DFT results

monoclinic Zn$_{8}$Sn$_{3}$GeO$_{16}$ [Cm, No. 8] by MACE-MPA-0 (machine-learned potential) → formation energy -1.56 eV per atom